1. ScHf5 (space group P-62m), (30-32) surface: r²SCAN electron work function 3.57 eV
2. Al4Fe3Mn2 (space group P-3m1, no. 164), (10-13) facet: r²SCAN electron work function 4.64 eV
3. Ca2PdGa7 (space group P-4m2), (110) surface: r²SCAN electron work function 3.86 eV
4. GaNi2Dy6 (space group Immm, no. 71), (011) facet, treated as non-magnetic: r²SCAN electron work function 3.18 eV
5. La3Si4 (space group Immm, no. 71), (001) facet: r²SCAN electron work function 2.32 eV
6. Bi3Ga3Y10 (space group P-62m, no. 189), (10-12) facet: r²SCAN electron work function 3.47 eV
7. W4Ti (space group C2/m, no. 12), (111) facet: r²SCAN electron work function 4.81 eV
8. Cu4Zr3Si2 (space group P-62m, no. 189), (20-21) facet: r²SCAN electron work function 4.01 eV